DFT results

- KY(TeO₃)₂ (space group Pnma, No. 62): HSE computed band gap 4.4 eV
- CdO (space group Fm-3m): HSE06+D3 low-frequency dielectric constant 16; vs lab value: static permittivity 21.9 (300 K, infrared reflectivity)